With ωB97M-V//r2SCAN+rVV10 with a CCSD(T) cluster correction, we obtain for the reaction P(SiH3)3(g) + Cl* → P(SiH3)2* + SiH3Cl(g) (exchange with a surface group; the two bonds swap partners) at a surface Ge atom on Cl-covered Ge(110) (1.36 nm² cell) (remark: not checked against measurements; includes a rearrangement after desorption; includes the strain of a crowded layer) an overall barrier (largest rise from any state to a later one, desorption included) of 2.41 eV.

With r2SCAN+rVV10, we obtain for the etch step *NbF3 + *F → NbF4(g) (the Nb is an adatom, and takes F from the terrace) on Nb(110) with a terrace F coverage of 7.3 nm⁻² (1.23 nm² cell) (remark: not checked against measurements; the open-shell product is less sure; the saddle may be that of another motion) an overall barrier (largest rise from any state to a later one, desorption included) of 3.40 eV.